Simulation summary

crystal & space group & system & functional & result \\
\hline
LaMg3Ir & P21/m & 193Ir Mössbauer spectrum & r²SCAN & electric quadrupole splitting at the iridium nucleus 5.41 mm/s; principal EFG component V$_{zz}$ at the Ir site 32.6 ×10²¹ V/m²; Ir quadrupolar asymmetry parameter η$_{Q}$ 0.69 \\
orthorhombic Y$_{3}$Mg$_{2}$AgAu$_{2}$In & Amm2 & 197Au Mössbauer spectroscopy & r²SCAN & electric quadrupole splitting at the gold nucleus 2.20 mm/s; principal EFG component V$_{zz}$ at the Au site 20.7 ×10²¹ V/m²; Au quadrupolar asymmetry parameter η$_{Q}$ 0.17 \\
AuInSb & P3m1 & 197Au Mössbauer spectrum & r2SCAN+rVV10 & electric quadrupole splitting at the gold nucleus 0.11 mm/s; principal EFG component V$_{zz}$ at the Au site 1.06 ×10²¹ V/m²; Au quadrupolar asymmetry parameter η$_{Q}$ 0.00 \\
orthorhombic ScAuGa$_{2}$ & Cmcm & 197Au Mössbauer spectroscopy & r²SCAN & electric quadrupole splitting at the gold nucleus 1.02 mm/s; principal EFG component V$_{zz}$ at the Au site 9.14 ×10²¹ V/m²; Au quadrupolar asymmetry parameter η$_{Q}$ 0.58 \\
TiNbRhAu & P4mm & 197Au Mössbauer spectrum & r²SCAN & electric quadrupole splitting at the gold nucleus -1.52 mm/s; principal EFG component V$_{zz}$ at the Au site -14.3 ×10²¹ V/m²; Au quadrupolar asymmetry parameter η$_{Q}$ 0.00 \\
VRuIrPt & Pmmm & 193Ir Mössbauer spectrum & r²SCAN & electric quadrupole splitting at the iridium nucleus 0.81 mm/s; principal EFG component V$_{zz}$ at the Ir site 5.03 ×10²¹ V/m²; Ir quadrupolar asymmetry parameter η$_{Q}$ 0.54 \\
rhombohedral Ba$_{12}$Au$_{6}$N & R$\bar{3}$ & 197Au Mössbauer spectroscopy & r²SCAN & electric quadrupole splitting at the gold nucleus 1.63 mm/s; principal EFG component V$_{zz}$ at the Au site 14.8 ×10²¹ V/m²; Au quadrupolar asymmetry parameter η$_{Q}$ 0.50 \\
triclinic RbIrH$_{2}$Cl$_{8}$ & P$\bar{1}$ & 193Ir Mössbauer spectroscopy & r2SCAN+rVV10 & electric quadrupole splitting at the iridium nucleus 3.50 mm/s; principal EFG component V$_{zz}$ at the Ir site 22.5 ×10²¹ V/m²; Ir quadrupolar asymmetry parameter η$_{Q}$ 0.25 \\